MgZr₂ (space group C2/m) by HSE06 -> calculated band gap 0.00 eV